[DFT (r2SCAN)] Ba₂CN₂Br₂ (space group C2/m, monoclinic), ε_biax = -1% in the (001) plane (remark: without LO-TO splitting): ω_max(Γ) = 2005 cm⁻¹
[DFT (r2SCAN)] Cd₂Zn₅S₇ (space group R3m, rhombohedral) (remark: without LO-TO splitting): ω_max(Γ) = 346 cm⁻¹
[DFT-PBEsol] Nb2W3Mo4 (space group P-3m1), -0.5% biaxial strain in the (0001) plane (remark: without LO-TO splitting): ω_max(Γ) = 258 cm⁻¹
[PET-OMAD-S (machine-learned potential)] BaCaAu₂P₂ (space group P3̄m1, trigonal) (remark: without LO-TO splitting): ω_max(Γ) = 236 cm⁻¹
[PET-OMAD-S (machine-learned potential)] TaMo2N3 (space group Amm2) (remark: without LO-TO splitting): ω_max(Γ) = 555 cm⁻¹
[DFT (r2SCAN)] CaPtGe (space group Imm2, orthorhombic), pressure: 3 GPa (remark: without LO-TO splitting): ω_max(Γ) = 247 cm⁻¹
[DFT-PBEsol] NiGaO₃ (space group P6₃/mmc, hexagonal), ε_biax = +1% in the (112̄0) plane (remark: without LO-TO splitting): ω_max(Γ) = 727 cm⁻¹
[SevenNet-l3i5 (machine-learned potential)] Al₄Nb₇Mo (space group I4/mmm, tetragonal) (remark: doubtful: it relaxed to a cell whose proportions differ from the given one's by over 8%; without LO-TO splitting): ω_max(Γ) = 320 cm⁻¹
[DFT (r2SCAN)] K₂MgH₃F (space group Immm, orthorhombic), pressure: 4.5 GPa (remark: without LO-TO splitting): ω_max(Γ) = 1470 cm⁻¹
[hybrid DFT (HSE06)] LaPd₂Sb (space group R3̄m, rhombohedral) (remark: without LO-TO splitting): ω_max(Γ) = 165 cm⁻¹
[hybrid DFT (HSE06)] MoIr2Cu (space group I4/mmm) (remark: without LO-TO splitting): ω_max(Γ) = 222 cm⁻¹
[DFT-PBEsol] TiVCSi (space group P3̄m1, trigonal) (remark: without LO-TO splitting): ω_max(Γ) = 684 cm⁻¹